Formula & Space group & System & Functional & Remark & Formation enthalpy [eV] \\
\hline
Sr3RuO6 & R-3 & neutral O vacancy (site 2 of 2), 40-atom cell, from the pure elements & PBEsol & - & 2.51 \\
MgZn$_{3}$Sn$_{2}$O$_{8}$ & C2/m, no. 12 & neutral missing oxygen atom (v$_{O}$) (next to 1 Mg, 2 Sn and 1 Zn), 28-atom cell, from the pure elements & r2SCAN+D3(BJ)-ATM & - & 4.91 \\
Rb$_{4}$CuSi$_{2}$O$_{7}$ & P$\bar{1}$, no. 2 & neutral missing oxygen atom (v$_{O}$) (site 4 of 4), 28-atom cell, from the pure elements & r2SCAN+D4 & doubtful: it includes the strain energy of another functional's geometry & 5.08 \\
Ti2Mo2S7Te & P3m1 & neutral Mo-on-Ti antisite (6-fold site), 36-atom cell, from the pure elements & LDA & doubtful: it includes the strain energy of another functional's geometry & 1.42 \\